Calculated properties

We ran r2SCAN+rVV10 on a Si atom (bonded to N and 3 C) of intact adsorbed trimethyl(pyrrolidino)silane on hydroxylated anatase TiO2(001) at a terminal OH coverage of 4.7 nm⁻² (at a coverage of 0.78/nm²) (remark: the real surface's full reconstruction is left out; at best metastable, as a reacted form is lower) and found that its length of the Si–N bond is 1.81 Å, its minimum Si–C bond length is 1.85 Å, its maximum bond distance r_max(Si–C) is 1.87 Å and its height z (z = 0 at the top heavy atom of the adsorbate-free surface) is 1.9 Å.
We ran r2SCAN+rVV10 on a Si atom (bonded to N and 3 C; one of 2 alike) of intact adsorbed SiMe3(NHSiMe3) on bare GaAs(110) (coverage 0.74 per nm²) and found that its length of the Si–N bond is 1.83 Å, its length of the Si–C bond is 1.87 Å and its height z (z = 0 at the top heavy atom of the adsorbate-free surface) is 2.6 Å.